{"formula": "Cr(BF4)2", "sg": "C2/c", "xc": "r²SCAN+U", "V_zz at the Cr nucleus [×10²¹ V/m²]": -7.51, "asymmetry parameter of the electric field gradient at Cr": 0.17, "size of the Cr NMR quadrupolar coupling C_Q [MHz]": 27.2, "highest pure quadrupole resonance frequency of chromium [MHz]": 13.7, "V_zz at the B nucleus [×10²¹ V/m²]": -0.75, "asymmetry parameter of the electric field gradient at B": 0.70}
{"formula": "CaLaFeWO6", "sg": "P1", "xc": "r²SCAN+U", "volume [Å3/atom]": 12.5}
{"formula": "V₅MoFe₂", "sg": "I4/mmm", "xc": "r2SCAN", "heat of formation [eV/atom]": -0.08}
{"formula": "HfZrTi", "sg": "P6₃/mmc", "xc": "r2SCAN", "magnetic moment per atom [μ_B/atom]": 0.00}
{"formula": "BaSc2Si3O10", "sg": "P21/m", "xc": "r2SCAN", "size of the Sc NMR quadrupolar coupling C_Q [MHz]": 14.3, "highest pure quadrupole resonance frequency of scandium [MHz]": 2.81}
{"formula": "BaAu(SeO₃)₂", "sg": "C2/c", "xc": "r2SCAN", "conduction-band density-of-states effective mass [m₀]": 8.2, "effective density of states in the conduction band at room temperature [cm^-3]": 5.9e+20, "E(next same-spin CB) − E(lowest CB) [eV]": 0.00, "effective hole mass [m₀]": 12, "m_dh* [m₀]": 11, "effective density of states at the valence band edge at room temperature [cm^-3]": 9.8e+20}
{"formula": "ScAlSn", "sg": "Cmcm", "xc": "r2SCAN", "elastic stiffness C44 [GPa]": 14.2, "elastic stiffness C55 [GPa]": 29.8, "elastic stiffness C66 [GPa]": 51.4}
{"formula": "Cs2Cu2ZrSe4", "sg": "C222", "xc": "r²SCAN+rVV10", "conduction-band density-of-states effective mass [m₀]": 0.66, "effective density of states in the conduction band at room temperature [cm^-3]": 1.4e+19, "energy difference between the first and second conduction bands [eV]": 0.45, "effective hole mass [m₀]": 3.1, "m_dh* [m₀]": 5.4, "effective density of states at the valence band edge at room temperature [cm^-3]": 3.1e+20}
{"formula": "MoZnAl₂", "sg": "I4/mmm", "xc": "r2SCAN", "colour parameter L*": 77, "CIELAB red-green coordinate a*": -2, "CIELAB yellow-blue coordinate b*": -4, "chroma in the CIE L*a*b* colour space": 4}
{"formula": "Hf3Ru4Sn", "sg": "Pmmm", "case": "119Sn Mössbauer spectrum", "xc": "r2SCAN", "Sn Mössbauer isomer shift with respect to CaSnO₃ or SnO₂ [mm/s]": 1.22, "tin quadrupole splitting Δ [mm/s]": -0.79, "V_zz at the Sn nucleus [×10²¹ V/m²]": 9.24, "asymmetry parameter of the electric field gradient at Sn": 0.39}
{"formula": "YInTeS", "sg": "R3m", "xc": "r²SCAN+rVV10", "conduction-band effective mass [m₀]": 1.10}
{"formula": "Na₂PbVCl₈", "sg": "P2/m", "xc": "r²SCAN+U+rVV10", "d_NN(V–Cl) [Å]": 2.34, "d_NN(Pb–Cl) [Å]": 2.67, "d_NN(Na–Cl) [Å]": 2.69}
{"formula": "BaAgBiSe₃", "sg": "P2₁/m", "xc": "r²SCAN+rVV10", "conduction-band density-of-states effective mass [m₀]": 0.85, "effective density of states in the conduction band at room temperature [cm^-3]": 2e+19, "energy difference between the first and second conduction bands [eV]": 0.50, "effective hole mass [m₀]": 1.3, "m_dh* [m₀]": 3.3, "effective density of states at the valence band edge at room temperature [cm^-3]": 1.5e+20}
{"formula": "Li2FeSi4O10", "sg": "P-1", "xc": "r²SCAN+U", "heat of formation [eV/atom]": -2.77}
{"formula": "Ca₂Ir₅B₄", "sg": "Fmmm", "xc": "r2SCAN", "number of 5d electrons per iridium atom in filled states": 8.0, "occupied Ir 5d band center relative to the Fermi level [eV]": -3.32, "number of 2p electrons per boron atom in filled states": 2.6, "occupied B 2p band center relative to the Fermi level [eV]": -4.32}
{"formula": "Ag₆GaSb", "sg": "P4/mmm", "xc": "r2SCAN", "volume-normalised absorption cross-section of a small spherical particle in water over 400–700 nm [μm²/μm³]": 19, "volume-normalised absorption cross-section of a small spherical particle in water over 700–1350 nm [μm²/μm³]": 3.0}
{"formula": "C4H7N5O", "sg": "P-1", "xc": "r²SCAN+rVV10", "number of 2p electrons per carbon atom in filled states": 2.2, "occupied C 2p band centre relative to the VBM [eV]": -6.20, "number of 1s electrons per hydrogen atom in filled states": 0.5, "occupied H 1s band centre relative to the VBM [eV]": -6.88, "number of 2p electrons per oxygen atom in filled states": 4.6, "occupied O 2p band centre relative to the VBM [eV]": -4.12}
{"formula": "CsLaMgSe₃", "sg": "Cmcm", "xc": "r²SCAN+rVV10", "⟨q_Bader⟩(Cs) [e]": 0.81, "⟨q_Bader⟩(La) [e]": 1.85, "⟨q_Bader⟩(Mg) [e]": 1.63, "⟨q_Bader⟩(Se) [e]": -1.43}
{"formula": "Sc₅CuIn₃", "sg": "P6₃/mcm", "xc": "r2SCAN", "plasma frequency [eV]": 2.11, "square root of the mean-square Fermi velocity [×10⁵ m/s]": 2.25, "ρλ [×10⁻¹⁶ Ω m²]": 27.4, "lowest plasma frequency ω_p [eV]": 1.56, "highest plasma frequency ω_p in any direction [eV]": 2.92, "resistivity–mean free path product along the best axis [×10⁻¹⁶ Ω m²]": 15.5}
{"formula": "BaSn₂BrF₅", "sg": "P4/nmm", "xc": "r2SCAN", "valence-band hole effective mass within the ab plane [m₀]": 0.70, "hole eff. mass (c direction) [m₀]": 32}
{"formula": "VRuIr", "sg": "Cmcm", "xc": "r2SCAN", "V-3d N(E_F) per eV per V atom": 1.25, "Ru-4d N(E_F) per eV per Ru atom": 0.89, "Ir-5d N(E_F) per eV per Ir atom": 0.50}
{"formula": "DyCo₂Ge₂", "sg": "I4/mmm", "xc": "r2SCAN", "heat of formation [eV/atom]": -0.56}
{"formula": "KNi(N₂HS₂)(CN)₂", "sg": "P2₁/c", "xc": "HSE06", "calculated bandgap energy [eV]": 2.46}
{"formula": "CaIrPtSi2", "sg": "I-4m2", "xc": "r2SCAN", "absorptive part of the interband relative permittivity at 0.5 eV": 21, "absorptive part of the interband relative permittivity at 0.75 eV": 27, "absorptive part of the interband relative permittivity at 1 eV": 29, "absorptive part of the interband relative permittivity at 1.25 eV": 26, "absorptive part of the interband relative permittivity at 1.5 eV": 21, "absorptive part of the interband relative permittivity at 2 eV": 17}